r²SCAN gives orthorhombic In2BiSe2S2 in Imma (remark: doubtful: the cell and its end members may not have kept one structure) a ΔH_mix relative to In2BiS4 (Imma) and In2BiSe4 (Imma) of 8.196 meV/atom.